Sc4HfAl5 (P4/mmm); r2SCAN; interband part of Im ε(ω) at a photon energy of 0.5 eV: 44; interband part of Im ε(ω) at a photon energy of 0.75 eV: 30; interband part of Im ε(ω) at a photon energy of 1 eV: 31; interband part of Im ε(ω) at a photon energy of 1.25 eV: 21; interband part of Im ε(ω) at a photon energy of 1.5 eV: 20; interband part of Im ε(ω) at a photon energy of 2 eV: 17
Sc9In2Al (P4/mmm); r2SCAN; ħω_p: 2.52 eV; root mean square (RMS) electron velocity on the Fermi surface: 2.97 ×10⁵ m/s; ρ0 × λ: 25.0 ×10⁻¹⁶ Ω m²; lowest free-carrier plasma energy: 2.28 eV; maximum plasma frequency: 2.63 eV; best-axis ρλ: 23.1 ×10⁻¹⁶ Ω m²
SrScO(AsO4) (C2/c); r2SCAN; 2p orbital population per O atom (occupied states): 5.0; occupied O 2p band center relative to the valence band maximum: -2.71 eV
BaSrRh4Sn2 (P-6m2); r2SCAN; ħω_p: 3.96 eV; root mean square (RMS) electron velocity on the Fermi surface: 4.94 ×10⁵ m/s; ρ0 × λ: 17.0 ×10⁻¹⁶ Ω m²; lowest free-carrier plasma energy: 1.58 eV; maximum plasma frequency: 4.71 eV; best-axis ρλ: 12.4 ×10⁻¹⁶ Ω m²
VFeCo4Ga2 (R-3m); r2SCAN; 3d orbital population per V atom (occupied states): 3.9; occupied V 3d band center relative to the Fermi level: -2.66 eV; 3d orbital population per Fe atom (occupied states): 6.6; occupied Fe 3d band center relative to the Fermi level: -3.51 eV; 3d orbital population per Co atom (occupied states): 7.9; occupied Co 3d band center relative to the Fermi level: -2.52 eV
PON9 (P2_1/c); r2SCAN+rVV10; energy offset between the first and second valence bands: 0.00 eV
A-site-ordered BaYMn2O6 (C2/m); r2SCAN+U; magnetisation μ0M: 0.70 T; degree of spin polarisation at the Fermi energy: 100 %
Nb3Au2 (I4/mmm); r2SCAN; Nb 4d partial density of states at the Fermi level per eV per Nb atom: 0.87; Au 5d partial density of states at the Fermi level per eV per Au atom: 0.10